{"compound": "KAu4Ga6", "space_group": "I4/mmm, No. 139", "method": "r2SCAN", "spin polarization of the current (negative for minority spin) [%]": 0.00, "plasma frequency anisotropy (ωp,max − ωp,min) [eV]": 2.33}
{"compound": "NaAlSb4", "space_group": "Pnma, No. 62", "system": "temperature: 600, bands: hse06, carriers: electrons, doping: 19", "method": "phonons at Γ and the response to a field (r2SCAN+rVV10)", "εs (AMSET input)": 17.7, "effective polar-mode energy Epo [meV]": 14}
{"compound": "Sc2HfB6", "space_group": "P6/mmm, No. 191", "method": "phonons alone in r2SCAN, at 300 K", "r2SCAN electron mean free path at 300 K [nm]": 14.9}
{"compound": "HfTaCN", "space_group": "R-3m, No. 166", "method": "r2SCAN", "net magnetization [μ_B/atom]": 0.00}
{"compound": "Lu3SnSe2", "space_group": "Immm, No. 71", "method": "r2SCAN", "ΔHf [eV atom⁻¹]": -1.48}
{"compound": "K2NaInBi2", "space_group": "Ibam", "method": "r2SCAN+rVV10", "mean atomic volume [Å³/atom]": 35.5}
{"compound": "Cu2TiTe3", "space_group": "Imm2, No. 44", "method": "r2SCAN+rVV10", "modulus of rigidity (G) [GPa]": 19, "tensile modulus [GPa]": 47}
{"compound": "ZnGa4ON4", "space_group": "P6_3mc, No. 186", "method": "r2SCAN", "κph,a (300 K, r2SCAN BTE) [W/mK]": 88.05, "lattice thermal cond. κ_latt ∥ b (T = 300 K, r2SCAN, Boltzmann eq.) [W/mK]": 88.05, "c-axis lattice thermal conductivity at 300 K from the Boltzmann transport equation with r2SCAN [W/mK]": 49.67, "κ-weighted median phonon MFP (r2SCAN, BTE, 300 K) [nm]": 235.9, "average LTC at 300 K excluding isotope scattering, from r2SCAN Boltzmann transport calculations [W/mK]": 83.93, "Γ_4ph/Γ_total of heat-carrying phonons at 300 K (r2SCAN, BTE) [%]": 4.8}
{"compound": "Ni13VO16", "space_group": "P4/mmm, No. 123", "system": "double counting: following, bands: r2scan, kelvin: 600, wavelength: 633", "method": "r2SCAN+DMFT at 600 K with no U on the anions", "DMFT-calculated reflectivity R at λ = 633 nm [%]": 16, "absorption coefficient at a wavelength of 633 nm from dynamical mean-field theory [per μm]": 7.4, "threshold energy hν for an absorption coefficient of 5 per μm (insulator, DMFT) [eV]": 1.6, "α_sol (200 nm film, DMFT) [%]": 60}
{"compound": "La6Ir3O", "space_group": "Cmc2_1, No. 36", "method": "r2SCAN", "mean atomic volume [Å³/atom]": 28.3}
{"compound": "Rb2HgGe", "space_group": "Cmcm, No. 63", "system": "temperature: 300", "method": "Boltzmann equation in r2SCAN", "Tr(κL)/3 (r2SCAN, T = 300 K) [W/mK]": 0.59, "worst-direction phonon thermal conductivity kph at 300 K (Boltzmann transport, r2SCAN) [W/mK]": 0.48, "κL anisotropy (max/min) at 300 K from the r²SCAN phonon BTE": 1.41, "average frequency-normalised phonon linewidth at 300 K (Boltzmann transport, r2SCAN) [%]": 4.50, "off-diagonal share of the lattice thermal conductivity at 300 K from r2SCAN Boltzmann transport [%]": 16.00}
{"compound": "Al4Si3O12", "space_group": "C2/m, No. 12", "method": "HSE06", "calculated Eg (direct) [eV]": 6.64, "crystallographic density Dx [g/cc]": 3.82, "E_hull (compound itself excluded from the hull) [meV/atom]": 126}